La$_2$TiZnSb$_2$O$_2$ (P-4m2, no. 115) was studied in HSE06, where its mean atomic volume equals 21 Å³/atom.
Cs2TlBr3 (Immm) was studied in PBEsol, where its mean atomic volume equals 42 Å³/atom.
Ti$_2$NbVO$_8$ (P2/m, no. 10) was studied in PBEsol, where its mean atomic volume equals 11 Å³/atom.
pseudocubic CdIn$_2$Se$_4$ was studied in PET-OMat-S (machine-learned potential), where its mean atomic volume equals 30 Å³/atom.